Within r²SCAN, Hf₂ZrS (hafnium zirconium sulfide) in #63 is found to have a volume per atom of 19 Å³ per atom. Within HSE, AcFeO₃ (actinium iron oxide) in #221 is found to have a calculated minimum direct band gap of 3.85 eV and a calculated band-gap energy (incl. SOC) of 3.68 eV.